First-principles data

At the DD-r²SCAN level, Si-site Nb in zincblende SiGe in F-43m, cubic (an ordered alloy, in its lowest form at each charge) (remark: not checked against measurements) shows an isotropic elastic dipole in charge state -1 with the Fermi level at the VBM (positive for lattice expansion) of 6.2 eV. According to GGA-PBEsol, Pd on Fe's site in bcc Fe in Im-3m (remark: the same calculation in RPBE missed its lab check) has a principal value of the isotropic elastic dipole tensor, P (positive = expansive) of 9.0 eV. According to RPBE, Rh on a lattice site in niobium (remark: the same calculation in PBEsol missed its lab check) has a principal value of the isotropic elastic dipole tensor, P (positive = expansive) of -5.5 eV. According to GGA-PBEsol, the K interstitial in indium phosphide (in the lowest form on its migration path) (remark: the same calculation in r2SCAN missed its lab check) has an isotropic elastic dipole in charge state +1 with the Fermi level at the VBM (positive for lattice expansion) of 10.7 eV.